Calculated properties

formula	case	functional	remark	¹⁷O quadrupolar coupling constant C_Q [MHz]	electric-field-gradient (EFG) asymmetry η
amorphous 2:1:1 indium-gallium-zinc oxide	O atom (bonded to 3 In and 1 Ga; to 2 In and 1 Ga without the defect; 3.02 Å from the defect) at interstitial H (charge -1; as a hydroxyl; nearest metals In at 2.8 Å, In at 2.8 Å, In at 2.9 Å, In at 3.0 Å and In at 3.1 Å)	DFT (r2SCAN)	such values missed their lab check; a learned potential made the glass; it may ionize in a larger cell; metals trap two of the electrons, and in HSE06 such forms are almost never as stable as charge +1; includes a lasting rearrangement of the glass	-3.78	0.58